Calculated properties

the aqueous oxidation of the Ge-Si bond of GeH(OH)2-SiH3 (a cluster model of SiGe) by H2O2 with HF, 3 further explicit waters, etchant at 1 mol/L, its parts already together, multistep oxidation / r2SCAN-D4/SMD//B3LYP-D4 (remark: this method missed its lab check) / Gibbs energy of the fourth intermediate relative to the separated reactants (with the bond broken and nothing in its place, 25 °C): 10.6 kJ/mol / Gibbs energy of the fifth transition state relative to the separated reactants (Ge-O forms, O-O breaks and 3 H transfers, 25 °C): 30.2 kJ/mol / Gibbs energy ΔG of the post-reactive complex relative to the reactants at infinite separation (25 °C): -441.6 kJ mol⁻¹
Ta4N5 (I4/m), dissolved Rh, rich limits set by the pure elements or spontaneous vacancies, ignoring other compounds / RPBE on r2SCAN geometries (remark: not checked against measurements) / equilibrium Ea for interstitial diffusion from the ground-state site, Ta-rich: 6.05 eV / equilibrium Ea for interstitial diffusion from the ground-state site, N-rich: 4.64 eV
otherwise H-covered 3C-SiC(001)-2×1, reaction NH2* → NH* + H* (decomposition of an adsorbed fragment; the group's H moves to a surface Si atom that is bonded to its site) at the two atoms of one dimer (Si-NH2 and bare Si), 1.52 nm² cell / RPBE//r2SCAN+rVV10 (remark: r2SCAN+rVV10 missed its lab check on barriers; other bonds change too; the reference surface relaxed to a lower form) / activation energy for the back reaction: 0.49 eV
initially bare Rh(100), after adsorbing 7.0 Cl per nm², reaction HCl(g) → Cl(surface) + 1/2 H2(g), 1.15 nm² cell / rev-vdW-DF2//r2SCAN+rVV10 (remark: r2SCAN+rVV10 missed its lab check; r2SCAN+rVV10's magnetism here may be an artefact) / mean ΔE_rxn from zero up to this coverage: -1.26 eV
Re adatom on a free-standing h-BN monolayer with a 21.8° 5-7 grain boundary with N-N bonds / HSE06+rVV10 on r2SCAN+rVV10 geometries (remark: the same calculation in r2SCAN+rVV10 missed its lab check) / binding energy at the most stable site, relative to the free atom (positive = bound): 1.47 eV / most favorable site energy, adatom on the perfect sheet as reference: -1.26 eV
Mg,W-codoped polar orthorhombic Hf0.5Zr0.5O2 (Pca2₁) with 6.25% Mg and 6.25% W on the cation sites, stress-free, one quasi-random Hf14Zr14Mg2W2O64 cell / r2SCAN meta-GGA (remark: not checked against measurements) / a-axis lattice constant: 5.261 angstrom / cell parameter b: 5.028 angstrom / c-axis lattice parameter: 5.065 angstrom
zinc-blende GaP (F-43m), interstitial Mn, in the lowest form on its migration path / DFT (PBEsol) (remark: not checked against measurements) / principal value of the isotropic elastic dipole tensor, P, for q = +2 and EF = E_VBM (positive = expansive): 7.3 eV
a-SiO2 surface, F surface density 4.1 nm⁻², etch step (*O)2SiF2 + Cl(g) → (*O)SiClF2 + *O• (Cl• breaking the Si-O back bond, from the Si side), at a site where one Si atom starts bonded to F at 1.56, F at 1.58, O at 1.60, O at 1.61 Å, 1.45 nm² cell / transition-state theory on HSE06-D3(BJ)//r2SCAN+rVV10 with a CCSD(T) cluster correction (remark: this method missed its lab check on barriers; a lower path may exist; one patch of a glass that a learned potential made; one site of one small amorphous model; semilocal DFT tends to lower or remove radicals' barriers; the surface is metastable, as it has a lower form; without the halogen atom's spin-orbit coupling) / log10 of the rate per empty site in s⁻¹ for gas-phase reactant at 1 Torr crossing the barrier at 25 °C: -30.2 / log10 of the rate per empty site in s⁻¹ for gas-phase reactant at 1 Torr crossing the barrier at 250 °C: -15.3 / log10 of the rate per empty site in s⁻¹ for gas-phase reactant at 1 Torr crossing the barrier at 600 °C: -7.3